{"compound": "CSi", "space_group": "P3m1", "system": "conduction-band electrons", "method": "HSE06+SOC", "highest power factor over relaxation time (300 K) [×10¹⁰ W/(m K² s)]": 9.3, "highest power factor over relaxation time (600 K) [×10¹⁰ W/(m K² s)]": 25, "highest power factor over relaxation time (900 K) [×10¹⁰ W/(m K² s)]": 41}